Calculated properties

crystal  symmetry  system  functional  net magnetic moment [μB/atom]
VCrPt6  P4/mmm  ε_biax = -0.75% in the (001) plane  LDA  0.48